Computed values

| Formula | System | Theory | Remark | Quadrupole coupling C_Q of ¹⁷O [MHz] |
|---|---|---|---|---|
| am-InGaZnO4 | O atom (bonded to 1 In, 2 Ga and 1 Zn; 2.65 Å from the defect) at an O vacancy holding two H (charge +2; as one H on metal and a hydroxyl; the missing O was bonded to 3 In and 1 Zn; nearest metals Zn at 1.7 Å, In at 2.2 Å, In at 2.3 Å, In at 2.5 Å and Zn at 3.0 Å) | HSE06 on r²SCAN geometries | such values missed their lab check; a learned potential made the glass | 1.36 |